Computed values

Fe3Ir [#225], substitutional Co impurity at the Fe site (CoFe) (next to 8 Fe), sublattice concentration 1/24 | PBEsol+DMFT | largest long-lived d-shell local moment in the paramagnetic state: 2.454 Bohr magnetons | maximum equal-time d-shell moment: 2.719 Bohr magnetons
CdCl2-type cobalt(II) chloride, 2D slab, 2 layers thick | PBEsol+DMFT | largest long-lived d-shell local moment in the paramagnetic state: 2.876 Bohr magnetons | maximum equal-time d-shell moment: 2.898 Bohr magnetons